Simulation summary

dissociation step SiF2N(CH3)2(a) → N(CH3)2(a) + SiF2(a) on the Si-terminated (10-11) slab of hexagonal MoSi2 by optB88-vdW//rev-vdW-DF2 (remark: not checked against measurements) -> reaction energy relative to isolated adsorbed species, without coadsorbate interactions 0.11 eV
otherwise clean 2×1-reconstructed Ge(001) with the first atom's dimer partner replaced by one Sb atom, reaction Cl* + H* → HCl(g) (recombinative desorption) at neighbouring atoms of two dimers in one row (Ge-Cl and Ge-H), slab model with a 2.56 nm² lateral cell by r2SCAN+rVV10 -> zero-point vibrational contribution to the energy of reaction to the separated products -0.06 eV
bixbyite-type Y2O3(111) with 3.1 HCl per nm² adsorbed on the clean surface, periodic surface cell, 1.94 nm² in area by r2SCAN+rVV10 (remark: a rebuilt layer, which a real surface needn't reach; from a provisional projection) -> H-O ICOHP (avg.), added H attached to 1 O -9.35 eV, average H–O ICOBI of added H atoms coordinated to 1 O 0.82
wurtzite Al0.67Sc0.33N with Zn on 4.17% of the cation sites and Ti on 4.17% of the cation sites, stress-free, one quasi-random Al28Sc16Ti2Zn2N48 cell, single domain by DFT (LDA) (remark: the same calculation in r2SCAN+rVV10 missed its lab check) -> d33 46.5 pm/V, d31 -16.2 pm/V, d15 -2.4 pm/V, effective d33,f of a film clamped by its substrate, along c 18.72 pm/V
gas-phase reaction POCl3 + NH3 → POCl2(NH2) + HCl by ωB97M(2)//PBE0-D3(BJ) (remark: not checked against measurements) -> ΔrH(298 K) -26.6 kJ mol⁻¹
the reaction CH3C(O)NC* → CH3CO* + CN* on Rh(111) by rev-vdW-DF2 (remark: not checked against measurements) -> reaction energy relative to isolated adsorbed species, without coadsorbate interactions 0.38 eV
amorphous Al2O3 with 7.2 OH per nm², reaction O-[C3H9Si]* + Mo(NtBu)2(NMe2)2 → O-Mo(NtBu)2(NMe2)* + [C3H9Si]NMe2 (Mo(NtBu)2(NMe2)2 = bis(tert-butylimido)bis(dimethylamido)molybdenum) at a full inhibitor layer of (dimethylamino)trimethylsilane (bound by SiMe3(NMe2) + H* → SiC3H9* + C2H7N; 2.7 per nm²), less one molecule per cell,, 1.11 nm² cell by rev-vdW-DF2//r2SCAN+rVV10 (remark: not checked against measurements; crowded by its periodic images; one patch of a glass that a learned potential made; the slab has a lower form) -> E_a from the adsorbed state 1.72 eV
α-cristobalite SiO2 (101) with silanol number α_OH = 4.9 nm⁻² (single silanols), surface O atom (bonded to H and Si, and to Ga of the adsorbate; donating an H bond to O; level with the adsorbate-free surface's top heavy atom) beside intact adsorbed GaF3, surface concentration Γ = 0.61 nm⁻² by r2SCAN on r2SCAN+rVV10 geometries -> O Bader charge (ground state) -1.46 e, q_Bader(O) with the core hole (hole charge included) -0.89 e
fluorosilicate glass (SiOF) with 7 atomic percent fluorine (model composition Si36F8O68), reaction Si-F + HCl → Si-Cl + HF of one molecule with one Si-F bond, at one 1.58 Å bond picked for a low transition state, with the attacked Si bonded to F at 1.58, O at 1.61, O at 1.61 and O at 1.61 Å, and the leaving F to 1 Si, with the molecule beside it, before it reacts by r2SCAN+rVV10 (remark: the glass is a bond-switching model) -> atoms-in-molecules (AIM) charge on the Si undergoing attack 3.28 e, Bader charge q(F) of the leaving atom -0.84 e, Bader charge q of the Cl from the incoming molecule -0.32 e, transferred-H Bader charge 0.34 e
CHF3 on Si(100)-(2×1) with each dimer atom capped by a single H, molecularly adsorbed at 0.85 per nm² by r2SCAN+rVV10 -> smallest interatomic distance between non-bonded adsorbate F and surface Si atoms 3.42 Å, largest change in C-F bond length on adsorption 0.007 Å, largest change in C-H bond length on adsorption 0.000 Å
amorphous InGaZnO4, Ga atom (neighbours O at 1.79, 1.85, 1.86 and 1.89 Å; nearest metal Zn at 2.83 Å; 3.77 Å from the defect) at interstitial H (charge +1; as a hydroxyl; nearest metals Ga at 2.4 Å, Zn at 2.4 Å, Zn at 2.5 Å, Zn at 2.8 Å and Ga at 2.9 Å) by HSE06 on r2SCAN geometries (remark: such values missed their lab check; a learned potential made the glass) -> ⁷¹Ga quadrupole coupling C_Q (eQV_zz/h) -17.4 MHz, EFG tensor asymmetry 0.37
gallium(III) nitride, Ni_Ga, defect conc. 1E20/cm³, zero charge, 3 unpaired e⁻, directional avg. by HSE06 (partly with r2SCAN force constants) + T-matrix and Boltzmann transport (remark: the same calculation in r2SCAN missed its lab check; leaves out scattering by the defect's spin or reorientation) -> lattice thermal conductivity κ_L at 300 K in the mass-only approximation for defect scattering 227 W m⁻¹ K⁻¹, lattice thermal conductivity at 300 K with defect scattering from force-constant changes only 219 W m⁻¹ K⁻¹